First-principles data

formula  space group  case  method  energy of oxygen adsorption with the regularized-restored SCAN (r²SCAN) functional [eV]  adsorption energy of CO calculated with the r²SCAN functional [eV]  r2SCAN adsorption energy of O relative to that of CO [eV]
Rh7Si6Te8  P2_1/c  (100) face  DFT-r2SCAN  0.38  -1.32  1.70